First-principles data

FeCu2Pt [P4/mmm] by RPA@PBEsol (remark: doubtful: it includes the strain energy of another functional's geometry) -> E$_{mix}$ (ref. Fe$_3$Pt and Cu$_3$Pt, both Pm-3m) 43.26 meV atom⁻¹